Formula & System & Method & Remark & Quadrupole coupling C_Q of ¹⁷O [MHz] \\
\hline
amorphous InGaZnO_x (In/Ga/Zn molar ratio 1/4/1) & O atom (bonded to 2 Ga at 1.85 to 1.88 Å), quenched, defect-free, sample ID 7 & r2SCAN with semicore states & such values missed their lab check; a learned potential made the glass & 5.83 \\
a-In-Zn-O (cation ratio In:Zn = 1:3) & O atom (bonded to 2 In and 2 Zn; 3.79 Å from the defect) at an O vacancy holding one H (charge +1; as H on metal; the missing O was bonded to 1 In and 3 Zn; nearest metals Zn at 2.0 Å, Zn at 2.1 Å, In at 2.4 Å, Zn at 2.8 Å and Zn at 3.4 Å) & LAK on r2SCAN geometries & such values missed their lab check; a learned potential made the glass & 1.08 \\
amorphous InGaZnO_x (In/Ga/Zn molar ratio 1/3/6) & O atom (bonded to 1 In and 3 Zn at 1.95 to 2.16 Å), quenched, defect-free, sample ID 5 & r2SCAN with semicore states & such values missed their lab check; a learned potential made the glass & 2.07 \\
a-In-Zn-O (cation ratio In:Zn = 1:5) & O atom (bonded to 1 In and 2 Zn; 2.81 Å from the defect) at an O vacancy (charge 0; the missing O was bonded to 1 In and 3 Zn; nearest metals Zn at 1.7 Å, Zn at 1.7 Å, Zn at 1.7 Å, In at 2.5 Å and In at 3.4 Å) & HSE06 on r2SCAN geometries & such values missed their lab check; a learned potential made the glass & 3.67 \\